Within HSE06, a neutral vanadium antisite on the ruthenium site (site 1 of 3) in V₂Ru₃Ir₃ (space group Pm) (32-atom cell, chemical potentials of the pure elements) (remark: doubtful: it includes the strain energy of another functional's geometry) is found to have a defect formation energy of -0.8 eV.

Within HSE06, a neutral zirconium interstitial (Zrᵢ) in HfZr₂O (space group Pnna) (32-atom cell, chemical potentials of the pure elements) (remark: doubtful: it includes the strain energy of another functional's geometry) is found to have a defect formation energy of 4.6 eV.

A neutral calcium vacancy (VCa) in BaCaCuBiO₅ (space group P4mm) (36-atom cell, chemical potentials of the pure elements) was studied in PBEsol (remark: doubtful), where its defect formation energy equals 7.1 eV.

A neutral C vacancy in Si3CGe2 (space group Cm) (36-atom cell, from the pure elements) was studied in r2SCAN, where its defect formation energy equals 1.2 eV.

Within PET-OMat-S (machine-learned potential), a neutral H interstitial in La6As2P3Se (space group P-1) (36-atom cell, from the pure elements) is found to have a defect formation energy of 0.2 eV.

Within PET-MAD-S 1.6 (machine-learned potential), neutral lithium at an interstitial site (Liᵢ) in In₂GaP₂As (space group I4̄m2) (30-atom cell, chemical potentials of the pure elements) is found to have a defect formation energy of -0.7 eV.

Within HSE06, a neutral Rh-on-Ga antisite in RhPdZnGa (space group P4mm) (32-atom cell, from the pure elements) (remark: doubtful: it includes the strain energy of another functional's geometry) is found to have a defect formation energy of 1.8 eV.

Within r²SCAN+D3(BJ)-ATM, a neutral copper vacancy (VCu) in Rh₃Cu (space group C2/m) (copper-rich, 32 atoms/cell) is found to have a defect formation energy of 1.6 eV.